DFT results

compound & space group & functional & remark & total magnetic moment per atom [Bohr magnetons per atom] \\
\hline
WVO4 & Cmmm & DFT (PBEsol) & - & 0.4 \\
BFeO3Rb & P2_12_12_1, orthorhombic & r2SCAN meta-GGA & - & 0.0 \\
CeO3V & Pm-3m, cubic & TPSS & doubtful & 0.6 \\
Cr2N7VZr4 & C2/m, monoclinic & DFT (PBEsol) & - & 0.5 \\